crystal, case, theory, smallest WBI between Sb and a bonded F atom, largest Wiberg index of any bond between antimony and fluorine, WBI(Sb–OH), lowest Sb–O(H2O) WBI, maximum antimony–water bond order (Wiberg)
aqueous [SbF2(OH)(H2O)2] complex, "distorted square pyramidal, S = 0", ωB97M-V/SMD//B3LYP-D4 with no outer waters, 0.50, 0.51, 0.72, 0.13, 0.15